First-principles data

| Compound | Space group | System | Method | Remark | Result |
|---|---|---|---|---|---|
| MoWIr2O8 | P-1 | - | DFT-PBEsol | - | total magnetic moment per atom 0.10 μ_B/atom |
| monoclinic Al₄Cu | C2/m | - | MACE-MPA-0 (machine-learned potential) | - | heat of formation -0.03 eV atom⁻¹ |
| CdCuF4 | I4/mcm | Ag substituting for Cu, 1 in 4 | PBE+U | doubtful: the cell isn't fully relaxed | total spin moment ms of the cell 2 Bohr magnetons; max. atomic spin moment ms 0.775 Bohr magnetons |
| rhombohedral ordered In₀.₅Al₀.₅P₀.₅As₀.₅ | R3m | Zn_In, on 1 of 7 sublattice sites | WC | doubtful: it includes the strain energy of another functional's geometry | ΔE_sub 0.84 eV |